First-principles data

GGA-PBEsol gives Cu3In2RhO6 (C2/m, no. 12) an avg. distance from Rh to its 6 NNs of 2.037 Å and an avg. distance from In to its 6 NNs of 2.187 Å.